When the reaction SiH3(NSi2H6) → SiH2(NSi2H6)* + H* on bare Cu(111) (0.88 nm² cell, gas at 10 Pa) is calculated with transition-state theory on r²SCAN+rVV10 (remark: this method missed its lab check on sticking probabilities), the Arrhenius activation energy referenced to the adsorbed state at 250 °C is 0.00 eV, the log10 of the prefactor of the reaction from the adsorbed state in s⁻¹ at 250 °C is 13.0, the log10(k/s⁻¹) from the adsorbed state at 250 °C is 13.0, the log10 kr (reverse reaction, kr in s⁻¹) at 250 °C is 8.1 and the log10 of the reactive uptake coefficient at 250 °C is 0.0.
We ran transition-state theory on optB88-vdW//r²SCAN+rVV10 on the reaction O-H* + Ru(EtCp)2 → O-Ru(EtCp)* + EtCpH (Ru(EtCp)2 = bis(ethylcyclopentadienyl)ruthenium) at a full inhibitor layer of trimethoxy(phenyl)silane (bound by SiPh(OMe)3 + H* → SiC8H11O2* + CH4O; 2.1 per nm²) on amorphous SiO₂ surface bearing 4.1 OH groups per nm² (1.45 nm² cell, gas at 10 Pa) (remark: not checked against measurements; one patch of a glass that a learned potential made; the slab has a lower form; with estimated vibrations) and found that its Arrhenius activation energy referenced to the adsorbed state at 250 °C is 2.70 eV, its log10(k/s⁻¹) from the adsorbed state at 250 °C is -15.0, its log10 kr (reverse reaction, kr in s⁻¹) at 250 °C is 4.7, its activation energy from the local Arrhenius slope for gaseous product desorption at 250 °C is 0.61 eV, its base-10 logarithm of the product desorption rate constant in s⁻¹ at 250 °C is 11.8 and its log10 of the reactive uptake coefficient at 250 °C is -25.0.
We ran transition-state theory on optB88-vdW//r²SCAN+rVV10 on the reaction Mo(PhEt)2 → C16H19Mo* + H* (by C-H scission, on the surface's metal atoms; Mo(PhEt)2 = bis(ethylbenzene)molybdenum) at a full inhibitor layer of butylphosphonic acid (bound by BuPO3H2 → PC4H10O3* + ½ H2; 5.6 per nm²) on clean (100) surface of TiN (1.78 nm² cell, gas at 10 Pa) (remark: not checked against measurements; a surface atom is drawn up, over an unknown barrier; from a constrained structure, not a true saddle; its electronic state is in doubt; with estimated vibrations) and found that its Arrhenius activation energy referenced to the adsorbed state at 250 °C is 8.45 eV, its log10(k/s⁻¹) from the adsorbed state at 250 °C is -68.6 and its log10 of the reactive uptake coefficient at 250 °C is -81.1.
When the reaction [C4H4N]* + HfCp(NMe2)3 → NMe2* + [C4H4N]Hf(C5H5)(NMe2)2 (HfCp(NMe2)3 = (cyclopentadienyl)tris(dimethylamido)hafnium) at a full inhibitor layer of pyrrole (bound by pyrrole + OH* → C4H4N* + H2O; 3.3 per nm²), less one molecule per cell, on amorphous HfO₂ surface bearing 6.7 OH groups per nm² (1.19 nm² cell, gas at 10 Pa) is calculated with transition-state theory on optB88-vdW//r²SCAN+rVV10 (remark: not checked against measurements; from a constrained structure, not a true saddle; one patch of a glass that a learned potential made; with estimated vibrations), the Arrhenius activation energy referenced to the adsorbed state at 250 °C is 1.31 eV, the log10(k/s⁻¹) from the adsorbed state at 250 °C is -2.3, the log10 kr (reverse reaction, kr in s⁻¹) at 250 °C is 1.5 and the log10 of the reactive uptake coefficient at 250 °C is -6.6.
When the reaction Ru(chd)(CO)3 → RuC9H8O3(NH2)* (in which the surface's Si-N bond parts, with what it took from the surface in brackets; Ru(chd)(CO)3 = tricarbonyl(1,3-cyclohexadiene)ruthenium) at a full inhibitor layer of acetic acid (bound by AcOH + NH2* → C2H3O2* + NH3; 4.3 per nm²), less one molecule per cell, on amorphous Si₃N₄ film surface with NH₂ and NH site densities of 4.3 and 4.3 nm⁻², respectively (1.16 nm² cell, gas at 10 Pa) is calculated with transition-state theory on r²SCAN+rVV10 (remark: not checked against measurements; its edge-sharing tetrahedra may be unusually reactive; one patch of a glass that a learned potential made; the slab has a lower form; with estimated vibrations), the Arrhenius activation energy referenced to the adsorbed state at 250 °C is 1.37 eV, the log10 of the prefactor of the reaction from the adsorbed state in s⁻¹ at 250 °C is 10.9, the log10(k/s⁻¹) from the adsorbed state at 250 °C is -2.3, the log10 kr (reverse reaction, kr in s⁻¹) at 250 °C is -1.8 and the log10 of the site-normalized forward reaction rate in s⁻¹ at 250 °C, treating the reaction as irreversible is -9.6.
We ran transition-state theory on optB88-vdW//r²SCAN+rVV10 on the reaction O-H* + MoO2Cl2 → O-MoO2Cl* + HCl at a full inhibitor layer of HCOOH (bound by HCOOH + OH* → CHO2* + H2O; 4.5 per nm²), less one molecule per cell, on amorphous Al₂O₃ surface bearing 7.2 OH groups per nm² (1.11 nm² cell, gas at 10 Pa) (remark: not checked against measurements; an unconfirmed saddle; one patch of a glass that a learned potential made; the slab has a lower form; with estimated vibrations) and found that its Arrhenius activation energy referenced to the adsorbed state at 400 °C is 1.18 eV, its log10(k/s⁻¹) from the adsorbed state at 400 °C is 4.4, its log10 kr (reverse reaction, kr in s⁻¹) at 400 °C is 9.5 and its log10 of the reactive uptake coefficient at 400 °C is -7.0.
We ran transition-state theory on optB88-vdW//r²SCAN+rVV10 on the reaction Hf(MeCp)2Me(OMe) → C14H19HfO* + H* (by C-H scission; Hf(MeCp)2Me(OMe) = methoxo(methyl)bis(methylcyclopentadienyl)hafnium) at a full inhibitor layer of pyridine (bound by pyridine → pyridine*; 2.5 per nm²) on Ru (0001), bare (1.57 nm² cell, gas at 10 Pa) (remark: not checked against measurements; the inhibitors move aside, over an unknown barrier; with estimated vibrations) and found that its Arrhenius activation energy referenced to the adsorbed state at 250 °C is 1.29 eV, its log10(k/s⁻¹) from the adsorbed state at 250 °C is -2.0, its log10 kr (reverse reaction, kr in s⁻¹) at 250 °C is 4.1 and its log10 of the reactive uptake coefficient at 250 °C is -11.8.
When the reaction [C5H7O2]* + Mo(NtBu)2(NMe2)2 → NMe2* + [C5H7O2]Mo(NtBu)2(NMe2)* (Mo(NtBu)2(NMe2)2 = bis(tert-butylimido)bis(dimethylamido)molybdenum) at a full inhibitor layer of acetylacetone (enol) (bound by Hacac → C5H7O2* + ½ H2; 2.7 per nm²) on W (110), bare (1.48 nm² cell, gas at 10 Pa) is calculated with transition-state theory on rev-vdW-DF2//r²SCAN+rVV10 (remark: not checked against measurements; a higher saddle may lie on the way; with estimated vibrations), the Arrhenius activation energy referenced to the adsorbed state at 250 °C is 3.85 eV, the log10(k/s⁻¹) from the adsorbed state at 250 °C is -27.8, the log10 kr (reverse reaction, kr in s⁻¹) at 250 °C is 0.7 and the log10 of the site-normalized forward reaction rate in s⁻¹ at 250 °C, treating the reaction as irreversible is -37.5.